Computed values

crystal; symmetry; system; method; cleavage energy [J/m²]
t-barium tetrafluorostannate; -; 2D slab, 2 layers; PBEsol+D3; 0.39
SiH; P-3m1; sheet, 1 layer; rev-vdW-DF2; 0.18
SbNbSe4; P2/m; 2D slab, 3 layers; PBE+D3(BJ); 0.46
gallium selenide (GaSe); P-6m2; 2D slab, 1 layer; PBE+D3(BJ); 0.30